CdAlBiTe [Pmn21], temperature: 300 / HSE / c-axis lattice thermal conductivity at 300 K from the Boltzmann transport equation with HSE06 4.95 W/(m K)
thortveitite (Sc2Si2O7) [C2/m], gap: HSE06, wavelength: 589, thickness: 500 / r2SCAN with independent particles and HSE06's gap, at long wavelengths / index of refraction n(λ → ∞) at the independent-particle level 1.757 / zero-frequency birefringence at the independent-particle level 0.058 [experimental value: refractive index 1.756 (thortveitite, single crystal, at 589 nm, least principal value)]
Al2GeTe [I-42d] / HSEsol / total (electronic + ionic) dielectric constant 12.1
rock-salt BaO [No. 225] / G0W0@r2SCAN (with r2SCAN's spin-orbit coupling added) / calculated lowest direct energy gap at the G0W0 level including spin–orbit interaction 3.87 eV / calculated difference between the direct and fundamental band gaps (G0W0+SOC) 0.00 eV
rhombohedral Sb2Te2S [No. 166] / Boltzmann equation in r2SCAN+rVV10 / fractional contribution of intermode tunnelling to κ_ph at T = 300 K from the phonon Boltzmann equation in r2SCAN 13.03 % / r2SCAN Boltzmann-transport lattice thermal conductivity anisotropy (highest/lowest direction) at 300 K 3.83 / smallest principal value of the lattice thermal conductivity tensor at 300 K from the Boltzmann transport equation with r²SCAN 0.55 W/(m K) / mean phonon Γ/ω at 300 K (r2SCAN BTE) 5.07 % / orientation-averaged phonon thermal conductivity at 300 K from r²SCAN Boltzmann transport calculations 1.58 W/(m K)
orthorhombic Sc3AlO6 [No. 36], temperature: 300 / Boltzmann equation in PBEsol / average phonon thermal conductivity at 300 K from Boltzmann transport with the PBEsol functional 4.56 W/(m K) / lattice thermal conductivity along the least conductive direction at 300 K (BTE, PBEsol) 3.44 W/(m K) / κ_L,max/κ_L,min at 300 K from the PBEsol phonon BTE 1.63 / average phonon linewidth-to-frequency ratio at 300 K from the Boltzmann transport equation with PBEsol 2.37 % / coherence fraction κ_C/κ_L at 300 K (PBEsol, BTE) 17.01 %
cubic VFeCoGa [No. 216] / r²SCAN / theoretical density 8.25 g/cm3 / decomposition energy ΔE_d (compound minus competing phases) 23 meV atom⁻¹ / cohesive energy 4.45 eV/atom / D(E_F) 0.35 per eV per atom
Ag2InGaSe4 [I-4] / r2SCAN+rVV10 / magnetic moment 0.00 μB/atom
Sr4LaTe5 [I4/mmm] / r2SCAN+rVV10 / variation of reflectance R with polarisation at 555 nm 1 points
Li8Ag [I4/mmm] / r²SCAN / incompressibility 18 GPa
trigonal FeAs2O6 [No. 162] / r²SCAN / volume 10.1 A^3/atom
tetragonal La2Pd2In [No. 127] / r²SCAN / volume 24.9 A^3/atom